| Compound | Symmetry | experiment | Method | Remark | Result |
|---|---|---|---|---|---|
| rock-salt CrN | Fm-3m | formation enthalpy -123.1 kJ/mol (298 K) | PET-OMat-S (machine-learned potential) | not the ground state | E_f -0.44 eV per atom |
| CdMgSe3Zn | P3m1 | - | DFT-PBE | without LO-TO splitting | maximum zone-center phonon frequency (no LO-TO splitting) 312 cm-1 |